First-principles data

Compound & Symmetry & System & Functional & Phonon frequency below which 50% of the heat is carried [cm^-1] & Phonon frequency below which 90% of the heat is carried [cm^-1] \\
\hline
K₆MgO₄ (potassium magnesium oxide) & P6₃mc, #186 & at T = 300 K & r²SCAN & 42 & 139 \\
Ag₂NiMnO₄ (silver nickel manganese oxide) & P2/m, #10 & at T = 600 K & r2SCAN+U & 88 & 276 \\
Ca₃GaP₃ (calcium gallium phosphide) & Cmce, #64 & at T = 300 K & r²SCAN & 45 & 137 \\
KNaTiO3 & C2/c & at 300 K & r²SCAN & 74 & 437 \\
SnP₂O₇ & P2₁/c, #14 & at T = 300 K & r²SCAN & 72 & 270 \\
changchengite (IrBiS) & - & at T = 600 K & r²SCAN & 57 & 91 \\
GaNbO4 & C2/m & at 600 K & r²SCAN & 72 & 337 \\
MgZn₇Se₈ (magnesium zinc selenide) & F4̄3m, #216 & at T = 600 K & r²SCAN & 41 & 89 \\
YSbS₃ & P2₁/m, #11 & at T = 600 K & r2SCAN+rVV10 & 47 & 144 \\
ordered inverse spinel TiMn₂O₄ & - & at T = 600 K & r2SCAN+U & 55 & 103 \\
Ga₂MnBa₄S₆F₄ & Cmce, #64 & at T = 300 K & r²SCAN & 36 & 109 \\
KSi₂N₃ & Cmc2₁, #36 & at T = 300 K & r²SCAN & 112 & 343 \\
MnCu₂GeS₄ & Pmn2₁, #31 & at T = 300 K & r²SCAN & 40 & 66 \\
MnAsO4·H2O & C2/c & at 300 K & r2SCAN+U & 70 & 182 \\
Sr₅As₄ (strontium arsenide) & Cmce, #64 & at T = 600 K & r2SCAN+rVV10 & 38 & 118 \\
Cd₃O₂S & Cc, #9 & at T = 300 K & r²SCAN & 36 & 109 \\
HgCu₂GeSe₂S₂ & C2, #5 & at T = 300 K & r²SCAN & 23 & 78 \\
AlTiN₂ (aluminum titanium nitride) & P4/mmm, #123 & at T = 600 K & r²SCAN & 169 & 341 \\
NiNa₄TeO₆ & P1̄, #2 & at T = 300 K & r2SCAN+U & 78 & 224 \\
CsAlF₄ (cesium aluminum fluoride) & P6̄2m, #189 & at T = 300 K & r²SCAN & 151 & 415 \\
Y₄N₂Te₂S & C2/m, #12 & at T = 600 K & r²SCAN & 57 & 172 \\
RbCuCl₃ (rubidium copper chloride) & C2/c, #15 & at T = 300 K & r2SCAN+rVV10 & 29 & 67 \\
SnGeSe₂ & Pmn2₁, #31 & at T = 600 K & r2SCAN+rVV10 & 42 & 100 \\
La₄Si₂O₇S₃ & I4₁/amd, #141 & at T = 300 K & r²SCAN & 46 & 143 \\
Ho₂Na₂B₂TeO₁₀ & P2₁/c, #14 & at T = 300 K & r²SCAN & 55 & 136 \\
GeSi₇ & P4̄3m, #215 & at T = 600 K & r²SCAN & 81 & 209 \\
CdAs₂O₆ & P3̄1m, #162 & at T = 300 K & r²SCAN & 93 & 368 \\
NbOCl3 & P-421m & at 300 K & r2SCAN+rVV10 & 185 & 819 \\
B2 RuTi & Pm3̄m, #221 & at T = 300 K & r²SCAN & 158 & 259 \\
Rb₂CoO₃ (rubidium cobalt oxide) & Cmce, #64 & at T = 300 K & r2SCAN+U & 34 & 158 \\
MoTeSe & R3m & at 300 K & r2SCAN+rVV10 & 58 & 106 \\
ZrGe (zirconium germanide) & Pnma, #62 & at T = 300 K & r²SCAN & 102 & 181 \\